{"formula": "substitutional Ti on W sites at the (112)[1-10] symmetric tilt grain boundary of C11b-WSi2", "case": "one solute per 0.82 nm² of boundary area", "xc": "DFT (r2SCAN)", "remark": "not checked against measurements", "segregation energy from a substitutional site in bulk WSi2 (negative if bound) (most stable site) [eV]": -0.88}
{"formula": "Cl substituting for W at the coincidence interface of tetragonal WSi2(110) with Ti-terminated TiN(111)", "case": "area per solute 0.71 nm², supercell with 4:9 surface cells, rotation angle 0.2°, in-plane strains in TiN of 1.2% and 0.4%", "xc": "DFT (PBEsol)", "remark": "not checked against measurements; an idealized interface, with no sites tried inside the TiN", "segregation energy from a substitutional site in bulk WSi2 (negative if bound) (most stable site) [eV]": -3.19}
{"formula": "As substituting for Si at the coincidence interface of tetragonal WSi2(110) with Si-terminated 3C-SiC(111)", "case": "solute replacing the most open Si atom, one per 0.71 nm², 4:9 surface-cell coincidence, 0.2° rotation, strain on SiC -1.7% and -2.5%", "xc": "DFT (r2SCAN)", "remark": "not checked against measurements; an idealized interface, with no sites tried inside the SiC", "segregation energy from a substitutional site in bulk WSi2 (negative if bound) [eV]": -1.40}